PBEsol on r2SCAN+rVV10 geometries run on rutile TiO2 with 2 Al for Ti and 1 O vacancy in 16 formula units, one quasi-random cell, stress-free, space group Cm, the ideal rutile cell's axes a ≤ b (remark: not checked against measurements) finished: average oxygen Born charge along a = -2.79 e, mean Born effective charge Z*_bb of O = -2.79 e, average c-axis Born charge of oxygen = -3.36 e
HSE06-D3(BJ)//r2SCAN+rVV10 with a ωB97M-V cluster correction run on H/Si0.5Ge0.5(100)-(2×1) at a coverage of one H on each dimer atom, etch step (*Ge)Si(OH)3 + H2O(g) → *GeH + Si(OH)4(g) (H2O breaking the last Si-Ge back bond; once the site has reacted with 2 H2O), at the silicon atom originally bound to oxygen at 1.63, 1.64 and 1.64 Å and to germanium at 2.39 Å, with the 2.39 Å bond being cleaved, 1.22 nm² slab model (remark: r2SCAN+rVV10 missed its lab check on barriers; one random arrangement of the alloy) finished: activation energy from the adsorbed state = 1.19 eV, E_TS (relative to separated reactants) = 0.77 eV
GGA-PBEsol run on antipolar Pbca polymorph of HfO2 containing 3.12% vanadium in its cation sublattice and 1.56% nitrogen in its anion sublattice, zero stress, one Hf31VO63N special quasirandom structure (SQS) (remark: not checked against measurements) finished: E − E_Pca2_1 = -14.1 meV per formula unit
r2SCAN molecular dynamics run on clean W(100) surface, one impact of a neutral 8 eV He atom, incidence along the surface normal, impact parameter 1.19 Å with respect to first-layer W and 1.11 Å with respect to W at 1.5 Å depth, surface temperature 0 K, depth counted downward from the top host atom (remark: one trajectory, not a mean) finished: potential energy change at 24 fs = 4.05 eV, potential energy change at 33.9 fs = 3.48 eV, potential energy change at 46.2 fs = 1.00 eV, potential energy change at 56.7 fs = 0.28 eV, potential energy change at 63.5 fs = 0.27 eV, potential energy change at 108.7 fs = 0.29 eV
rev-vdW-DF2//r2SCAN+rVV10 run on clean Ru(0001) surface, inhibitor layer of ethanethiol (bound by EtSH → C2H5S* + ½ H2), 1.57 nm² supercell (remark: r2SCAN+rVV10 missed its lab check on layers' densities and losses) finished: saturation uptake per unit area, until sites run out or further molecules gain over 1.9 eV less than the first = 6.3 molecules per nm²
r2SCAN+rVV10 with HSE06 band edges run on GeAsSe (Pnna), silicon in an interstitial position (remark: a lower state may be missing; the guest may have taken a host atom's site) finished: (1+/0) CTL above the VBM = 1.02 eV, (1+/0) CTL below the CBM = 1.25 eV
r2SCAN+rVV10 run on one Cr atom on free-standing monolayer 1H-MoS2 with a 21.8° tilt boundary of pentagons and heptagons, with Mo-Mo bonds (remark: not checked against measurements; assumes that the spin changes freely; leaving the opening costs more) finished: through-sheet diffusion barrier from where the atom lands = 0.93 eV
LDA run on h-BN-like bulk AlN (layers kept flat) with 16.7 cat.% Sc filling consecutive basal planes one at a time, unstrained Al40Sc8N48 supercell (remark: not checked against measurements) finished: energy referenced to the wurtzite polymorph = 101.8 meV per formula unit
B2GP-PLYP-D3(BJ)//ωB97X-D3(BJ) run on gas-phase dissociative electron attachment e⁻ + SiMe3(OiPr) → SiMe2(OiPr)⁻ + CH3 (remark: not checked against measurements) finished: thermodynamic energy threshold E_thr at 0 K = 2.99 eV
scalar-relativistic ωB97M-V run on isolated neutral He–Ti atom pair, most stable electronic state found within the spin-unrestricted approach (remark: unlike r2SCAN's) finished: number of unpaired electrons (n_α − n_β) at r = 1.4 Å = 2, number of unpaired electrons (n_α − n_β) at r = 1.5 Å = 2, number of unpaired electrons (n_α − n_β) at r = 1.6 Å = 2, number of unpaired electrons (n_α − n_β) at r = 1.8 Å = 2, number of unpaired electrons (n_α − n_β) at r = 2 Å = 2, number of unpaired electrons (n_α − n_β) at r = 2.2 Å = 2
r2SCAN+rVV10 run on a-Si4O5N2, one NH3 molecule, TS at one cell's bottleneck, 8 Si/4 N/4 O ring, center 1.95 Å from nearest undisplaced glass atom, min. contact H–O 2.32 Å (remark: a learned potential made the glass) finished: q_Bader(molecule) = 0.01 e, max. bond length (molecule) = 1.018 Å, maximum host-atom displacement = 0.75 Å, E_strain (glass) = 0.75 eV
r2SCAN+rVV10//PBE0-D3(BJ) run on gas-phase reaction Al(acac)I2 → AlI2 + acac, acac: acetylacetonate (remark: not checked against measurements) finished: 298 K enthalpy of reaction = 551.6 kJ mol⁻¹
DD-r2SCAN run on wurtzite AlN (P63mc), Ge on N's site, net spin 3 μB at charge +2 and 2 μB at charge +1 (remark: such values missed their lab check) finished: PL band width W(0 K) for electron capture by the +2 state = 0.51 eV, PL band width W(0 K) for hole capture by the +1 state = 0.49 eV
PBE0-D3(BJ) on a saddle from the learned potential OrbMol-v2 run on the gas-phase ligand exchange RhCl(CO)2 + Zn(C2H5)2 → Rh(C2H5)(CO)2 + Zn(C2H5)Cl (remark: not checked against measurements; DFT didn't confirm this saddle) finished: electronic energy of the transition state for step 2 of 2 on the singlet pathway relative to the separated reactants = -160.0 kJ mol⁻¹
transition-state theory on rev-vdW-DF2//r2SCAN+rVV10 run on pristine TiN(100), reaction C5H13O2Si* → C3H7* + C2H6O2Si* at a full inhibitor layer of trimethoxy(propyl)silane (bound by Si(nPr)(OMe)3 → SiC5H13O2* + CH3O*; 1.7 per nm²), 1.78 nm² supercell (remark: r2SCAN+rVV10 missed its lab check on layers' densities and losses; an unconfirmed saddle; the saddle may be that of another motion; with estimated vibrations) finished: E_a(forward, 250 °C) in the Arrhenius rate law = 1.61 eV, decadic logarithm of the rate constant for the forward step in s⁻¹ at 250 °C = -2.0, log10 of the site-normalized forward reaction rate in s⁻¹ at 250 °C, treating the reaction as irreversible = -2.0
RPBE//r2SCAN+rVV10 run on Si(001)-(2×1)-Cl surface, neutral As atom on Si's site, 2.36 nm² surface cell (remark: r2SCAN+rVV10 missed its lab check) finished: energy change on moving the atom from the ninth to the sixth layer = 0.01 eV, segregation energy from the ninth atomic layer to the top atomic layer, with that site's Cl gone to the gas as ½ Cl2 (negative if favourable) = 0.41 eV